Computed values

According to r2SCAN meta-GGA, monoclinic Ba2ScZrO6 (barium scandium zirconium oxide) (C2/m) (using the Ba2YZrO6 cell parameters) (remark: without LO-TO splitting) has a highest Γ-point phonon frequency of 668 cm-1.